Simulation summary

1. FrCuH4 [C2/m]: HSE06 calculated band gap 2.7 eV
2. RhSnS3 [P2_1/m]: HSE06 calculated band gap 0.0 eV